DFT results

DFT (r2SCAN) predicts that wayneburnhamite (Ca2Pb3Si3O11) has a ρ of 5.52 g/cm^3, an energy above the convex hull of competing phases of -15 meV atom⁻¹ and a cohesion energy of 5.68 eV atom⁻¹.
r2SCAN+rVV10 predicts that monoclinic SrY2Te4 in P2/m, No. 10 has a ρ of 5.06 g/cm^3, an energy above the convex hull of competing phases of 17 meV atom⁻¹ and a cohesion energy of 4.72 eV atom⁻¹.
perturbation theory (r2SCAN) gives orthorhombic AgAs2 in Pca21, No. 29 a high-frequency dielectric constant used as input to AMSET of 15.2.
DFT (r2SCAN) predicts that monoclinic CaIn4Se7 in C2, No. 5 has an atomic volume of 31.2 A^3/atom.
DFT (r2SCAN) gives tetragonal Cu4Zn in I4/m, No. 87 a direction-averaged CLTE at room temperature (full QHA with r2SCAN) of 17.5 ppm/°C, a proportion of the positive part of the thermal expansion coefficient α at room temperature cancelled by phonons with Grüneisen parameter γ < 0, from the r2SCAN functional of 0.00 % and an abs(mean αL − 21 × 10⁻⁶/K) at room temperature (r²SCAN) of 5.1 ppm/°C.
PBEsol, for the best-conducting or the mean polarisation gives monoclinic MgZr2N3 in C2/c, No. 15 (wavelength: 555, thickness: 200) a lowest plasmon energy (best-conducting or mean polarization) of 1.88 eV.
r2SCAN+rVV10 gives orthorhombic ZnHf4Se8 in Pmma, No. 51 a ρ of 7.53 g/cm^3, an energy above the convex hull of competing phases of 49 meV atom⁻¹, a cohesion energy of 5.24 eV atom⁻¹ and a density of states at the Fermi level of 0.41 per eV per atom.
r2SCAN+rVV10 predicts that trigonal BeSeO4 in P3121, No. 152 has a ρ of 3.71 g/cm^3, an energy above the convex hull of competing phases of -57 meV atom⁻¹ and a cohesion energy of 4.46 eV atom⁻¹.
HSE06 with spin-orbit coupling gives orthorhombic BiInO3 in Pna21, No. 33 a HSE06+SOC band gap of 3.75 eV, a HSE06 spin-splitting energy ΔE at the VBM of 0.000 meV, a HSE06 linear spin-splitting constant α_VBM of 0.02 eV Å, a Rashba character of the spin texture around the valence band maximum in HSE06 of 0.00 %, a HSE06 spin splitting at the conduction band minimum of 38 meV and a ΔE_valley (VBM, HSE06) of 0.000 meV.
r2SCAN, for the best-conducting or the mean polarisation predicts that cubic Na5Cd12In12 in I-43m, No. 217 has a lowest plasmon energy (best-conducting or mean polarization) of 9.42 eV.
DFT (r2SCAN) gives trigonal ScAlF6 in P312, No. 149 an atomic volume of 11.5 A^3/atom.
r2SCAN+rVV10 gives Cs2SnI6 in Fm-3m a calculated bandgap of 0.26 eV.